DFT results

r2SCAN gives a Ge-on-Si substitution (GeSi) in a-Hf18.18Si18.18N18.18O45.45 (mean value for the sites sampled) (remark: the same calculation in HSE06 failed its lab check in oxides; a learned potential made the glass) a trap level Et − Ev (0/+1) of 0.04 eV, a trap level Et − Ev (−1/0) of 3.00 eV, a trap level Et − Ev (−2/−1) of 1.95 eV and a trap level Et − Ev (−2/0) of 2.47 eV.

HSE06 gives an Au interstitial defect (Au(i)) in a-Si33.33O66.67 (mean value for the sites sampled) (remark: this method missed its lab check; a learned potential made the glass; HSE06 spreads holes too much in silica) a vertical level position in the gap measured from EV, charge change 0 to -1 of 6.32 eV, an EC − Et, vertical transition 0 → -1 of 1.17 eV, a vertical level position in the gap measured from EV, charge change -1 to 0 of 3.21 eV and an EC − Et, vertical transition -1 → 0 of 4.29 eV.